1. W2B3 (space group #44): PBEsol ΔEf -0.35 eV/atom
2. Zr3Al3Si2C4 (space group P-3m1): PET-OMat-S (machine-learned potential) ΔEf -0.26 eV/atom
3. Ta3VPt4Al4 (space group #215): r²SCAN ΔEf -0.73 eV/atom
4. ordered In0.2Ga0.2Al0.6As (space group #160): LDA ΔEf -0.39 eV/atom
5. CsRb3S2 (space group P-4m2): HSE06 ΔEf -1.09 eV/atom
6. CaAlGa3 (space group #119): HSE06 (remark: doubtful: it includes the strain energy of another functional's geometry) ΔEf -0.37 eV/atom
7. Y2PdAg (space group #123): HSE06 ΔEf -0.69 eV/atom
8. MgZn7S4O4 (space group Cm): PBEsol ΔEf -1.19 eV/atom
9. NbTaCo (space group #74): r²SCAN (remark: doubtful: a missing or small moment may come from starting with too little spin, or none) ΔEf 0.03 eV/atom
10. WSi3O8 (space group Immm): PBEsol ΔEf -2.38 eV/atom
11. TaSi5C6 (space group #156): PET-OMAD-S (machine-learned potential) ΔEf -0.14 eV/atom
12. Zr2TiPtSi4 (space group #6): PET-OMat-S (machine-learned potential) ΔEf -0.68 eV/atom
13. Ta8Co3Si (space group #89): HSE06 ΔEf -0.21 eV/atom
14. ordered MoS0.75Se0.75Te0.5 (space group #156): LDA (remark: doubtful: it includes the strain energy of another functional's geometry) ΔEf -0.52 eV/atom
15. ordered Mg0.5Zn0.5I (space group #194): WC (remark: doubtful: it includes the strain energy of another functional's geometry) ΔEf -0.61 eV/atom
16. CuInSn (space group F-43m): r2SCAN+D3(BJ)-ATM ΔEf -0.02 eV/atom
17. Mn6Mo2W (space group #69): r²SCAN (remark: doubtful) ΔEf 0.16 eV/atom
18. Ba2SrSc (space group #216): AM05+SOC ΔEf 0.29 eV/atom
19. LaPdIn2Si (space group Imm2): HSE06 ΔEf -0.68 eV/atom
20. Ta2WV2C5 (space group P3m1): optB88-vdW (remark: doubtful: it includes the strain energy of another functional's geometry) ΔEf -0.20 eV/atom
21. Rb3K3OSe2 (space group #42): BEEF-vdW ΔEf -1.05 eV/atom
22. NbRh2Al3 (space group P4/mmm): SCAN (remark: doubtful: it includes the strain energy of another functional's geometry) ΔEf -1.01 eV/atom
23. ordered Mg0.25Hg0.75Se0.25Te0.75 (space group #160): r²SCAN ΔEf -0.46 eV/atom
24. HfAg (space group Pmma): r²SCAN ΔEf 0.11 eV/atom
25. MoPt6Zn (space group #123): r2SCAN+rVV10 ΔEf -0.36 eV/atom
26. Ba2LuO3Br (space group #129): PBEsol+D3(BJ) (remark: doubtful: it includes the strain energy of another functional's geometry) ΔEf -3.25 eV/atom
27. BaMgBiF (space group #129): MS2 (remark: doubtful: it includes the strain energy of another functional's geometry) ΔEf -1.86 eV/atom
28. Cd2SnPbPSb3 (space group #1): PBEsol ΔEf 0.06 eV/atom
29. Ti6InGaN2 (space group Fm-3m): optB88-vdW ΔEf -0.99 eV/atom
30. LuGaO3 (space group #74): LAK (remark: doubtful: it includes the strain energy of another functional's geometry) ΔEf -2.95 eV/atom
31. B2PAs (space group #122): PBEsol ΔEf -0.23 eV/atom
32. BaPt2Sn2 (space group I4/mmm): r²SCAN ΔEf -0.77 eV/atom